Computed values

1. amorphous multicomponent oxide with In, Ga and Zn cations in a mole ratio of 1:3:2, O atom (bonded to 1 Ga and 2 Zn at 1.85 to 1.93 Å), defect-free, quenched sample 2: r2SCAN (remark: such values missed their lab check; a learned potential made the glass) NQCC C_Q for ¹⁷O 4.13 MHz, asymmetry ηQ of the quadrupole coupling tensor 0.86
2. gaseous ZnCl2(OH2), name: aquadichlorozinc: ωB97M-V//ωB97X-D3(BJ) Cl 3p character of the orbital vacated on vertical ionization 97 %, r_rms of the orbital vacated on vertical ionisation 2.3 Å
3. one excess Ga atom in hydrogenated a-SiCN at 39 at.% H, charge 0, mean over cells' lowest sites: HSE06 on r²SCAN geometries (remark: not checked against measurements; the glass is a bond-switching model; the glass settled further in some cells) E_sol vs. isolated Ga atom -0.92 eV
4. clean (001) surface of silicon with 2×1 periodicity, reaction SiH2Cl2(g) → SiHCl2* + H* (dissociative adsorption) at neighbouring atoms of two dimers in one row (bare Si and bare Si), 2.36 nm² cell: r²SCAN+rVV10 (remark: the path was followed in a higher electronic state) Si–Si distance for the bond formed in the reaction, in the product 2.33 Å, bond distance of the new H-Si bond in the product state 1.49 Å
5. interstitial H in amorphous In-Ga oxide (In:Ga = 1:1), charge +1, as a hydroxyl whose O is bonded to In at 2.16 Å, Ga at 2.16 Å, In at 2.35 Å, with the next O 2.12 Å from H: r2SCAN (remark: a learned potential made the glass; this method's wavenumbers just missed their lab check) ω(O-H), harmonic stretch 3506 cm⁻¹, interatomic distance of the O–H bond 0.979 Å, Bader charge of the hydrogen atom 0.61 e
6. an antiparallel bilayer of MgCl2 on H-MoTe2 in AbA CbA stacking, sites lettered from the bottom, anions in capitals, strained to a common lattice: HSE06-D3(BJ) on r²SCAN+rVV10 geometries (remark: not checked against measurements) change in electrostatic potential from the bottom vacuum to the top vacuum 153.8 mV
7. a-Ga-Zn-O (cation ratio Ga:Zn = 5:1), O atom (neighbours Ga at 1.77 Å (which has 4 O), Ga at 1.79 Å (4 O)), defect-free, quenched sample 2: r²SCAN ΔSCF (remark: not checked against measurements; a learned potential made the glass) O 1s binding energy relative to the average for oxygen in the defect-free film -0.89 eV
8. ligand-exchange equilibrium [TeO(OH)5]⁻ + C3H4O4 ⇌ [Te(C3H2O4)(OH)5]⁻ + H2O in water, ligand, in any protonation state: malonate: ωB97M-V/SMD//B3LYP-D4 with 12 explicit outer waters (remark: not checked against measurements, and ωB97M-V/SMD's mean absolute error on binding constants is 1.8 log units) log Keq at 25 °C -0.7, standard molar Gibbs energy of reaction at 25 °C 4.0 kJ/mol